With PBEsol, we obtain for LaNbVSi2C (P4/mmm) (at 10 GPa) a volume of 15 Å³/atom.